DFT results

| Compound | Space group | System | Theory | ΔE_RPBE vs. competing-phase mixture [meV/atom] |
|---|---|---|---|---|
| CuAsSe | Pnma | compare: mixture | RPBE against the same mixture relaxed again | -23 |
| InNi2Sc2 | P4/mbm, tetragonal | compare: mixture | RPBE against the same mixture relaxed again | -3 |
| full-Heusler MgPd2Sb | - | compare: mixture | RPBE against the same mixture relaxed again | 3 |
| AsHfTa | Pnma, orthorhombic | compare: mixture | RPBE against the same mixture relaxed again | -21 |
| Ag2CuSbTe4 | I-42m | compare: mixture | RPBE against the same mixture relaxed again | 23 |
| NbNi6Te2 | I4mm | compare: mixture | RPBE against the same mixture relaxed again | 38 |